Mg5PtAu6 (Immm) by DFT (r2SCAN) => electric field gradient V_zz at Pt 5.31 ×10²¹ V/m², Pt-site field-gradient asymmetry parameter 0.22
VFe2Zn (P4/mmm) by r2SCAN+SOC => orbital magnetic moment of iron with spins along c 0.055 Bohr magnetons, orbital moment μ_L of Fe for spins parallel to the a axis 0.069 Bohr magnetons